Calculated properties

formula  symmetry  system  theory  remark  result  experiment
In3AsSe3  Pmm2  -  r²SCAN  -  ΔH_f -0.59 eV/atom  -
post-perovskite magnesium metagermanate  -  Cr_{Ge} center  the study of a defect (r²SCAN, against HSE06's band edges)  -  formation energy of the defect with the Fermi level at mid-gap, under growth conditions that favour it 0.22 eV  -
ThGe  Pnma  (010) surface  r²SCAN  -  workfunction 2.89 eV  -
alpha-strontium aluminate(001) surface  -  another termination  r²SCAN  -  surface energy σ 1.42 J/m²  -
Zr3Zn2O  P4132  Ni_{i} center  r²SCAN  -  binding energy of a single interstitial Ni atom -1.50 eV; ΔV_rel(Ni_i) 13.8 Å^3; net cell magnetic moment change ΔM for one added Ni atom -2.43 Bohr magnetons  -
NaInGe2O6 pyroxene  -  -  r²SCAN  -  magnetic moment 0.00 μ_B/atom  -
W2C (ditungsten carbide)  P-31m  scandium dissolved at low concentration  PBEsol  -  solution energy of Sc -1.41 eV; E_sol(Sc) at the solubility limit -0.40 eV; lattice volume change per dissolved scandium atom 2.5 Å^3  -
LaNi3Ge2  P63/mmc  -  r²SCAN  -  modulus of elasticity in shear 39 GPa; Young's modulus 107 GPa  -
TbTcAl  Imma  -  r²SCAN  -  ΔH_f -0.46 eV/atom  -
PtSnS  Pca21  -  HSE06  -  calculated lowest direct bandgap 1.22 eV  -
YRhAg(110) surface  Cmcm  -  r²SCAN  -  surface energy σ 1.32 J/m²  -
zinc-blende beryllium selenide  -  -  HSE06  -  calculated lowest direct bandgap 5.43 eV; calculated E_g^SOC 3.32 eV; D_calc 4.28 g/cm^3; signed distance to the hull of all other phases (positive above) -939 meV atom⁻¹  smallest direct gap = 5.5 eV (zincblende, direct gap at zone centre), band gap = 4.0 eV, density = 4.315 g/cm³ (sphalerite)
CaLaPt  P4/mmm  neutral La vacancy, La-rich  r²SCAN  -  ΔE_f 3.31 eV  -
MgHgTe2(110) surface  I-42d  -  r²SCAN  -  surface energy σ 0.25 J/m²  -
spinel cadmium chromite  -  -  r²SCAN  the magnetic order is undecided  maximum on-site magnetic moment 2.43 Bohr magnetons; net magnetization 0.00 T; energy of the lowest non-ferromagnetic order relative to the ferromagnetic state -4 meV per magnetic atom  -
Ti6C5(131) surface  C2/m  -  LDA  -  workfunction 4.29 eV  -
Mn3OF5  C2/m  -  r²SCAN+U  -  bulk elastic modulus 101 GPa  -
InTe2  Cmcm  -  HSE06  -  calculated band gap 0.00 eV  -
Ruddlesden–Popper Sr2FeO3F  -  -  r²SCAN+U  -  modulus of elasticity in shear 51 GPa; Young's modulus 133 GPa  -
Nb14Al28C35F  R3  NM calculation  r²SCAN  -  D_calc 4.73 g/cm^3; cohesive energy per atom 6.21 eV/atom; density of states at the Fermi energy 0.144 per eV per atom  -
Zr3AlC  Cmcm  -  r²SCAN  -  modulus of elasticity in shear 94 GPa; Young's modulus 229 GPa  -
Sr2VN3  C2/c  Vac_{N}^× center, N-rich regime  r²SCAN  -  ΔE_f 3.34 eV  -
Y2Ir3Ge5  Ibam  -  r²SCAN  -  ΔH_f -0.78 eV/atom  -
KClO4  Pnma  -  an optimally tuned hybrid (PBE-based)  -  calculated band gap indirectness (E_dir − E_g) from the optimally tuned hybrid 0.04 eV; optimally tuned short-range exact-exchange fraction 45.7 %; spread Ω of the Wannier function used in the optimal tuning 2.64 Å²  -
AlZr7N8  Fm-3m  V_{N}^× center, N-rich regime  r²SCAN  -  ΔE_f 3.47 eV  -
AgTa2Te4  Pm  -  r²SCAN  -  volume 26.3 A^3/atom  -
Mn3Co4Ga  I4/mmm  -  r²SCAN  -  maximum on-site magnetic moment 3.12 Bohr magnetons; net magnetization 1.55 T; absolute spin polarisation at the Fermi level 72 %; energy of the lowest non-ferromagnetic order relative to the ferromagnetic state 25 meV per magnetic atom  -
DyAl3C3(10-11) surface  P63/mmc  -  r²SCAN  may be polar  surface energy σ 2.06 J/m²  -
Nb3SnH  Ama2  face: (1 1 0), rich: Sn  r²SCAN  -  (110) surface energy γ for the lowest-energy termination at the tin-rich limit 1.45 J/m²; work function of the most stable (110) termination in the Sn-rich limit 4.17 eV  -
Sc6Pt5  I4/mmm  -  r²SCAN+rVV10  -  modulus of elasticity in shear 43 GPa; Young's modulus 115 GPa  -
NbMnSi  P-62m  -  r²SCAN  -  energy cost of the most favourable interchange of two atoms of different species 1.72 eV  -
HfZr3C2  P-3m1  (0001) surface  RPBE  -  RPBE ΔE_ads(*H) -1.27 eV; RPBE adsorption energy of OH -2.541 eV; RPBE adsorption energy of H relative to that of OH 1.27 eV  -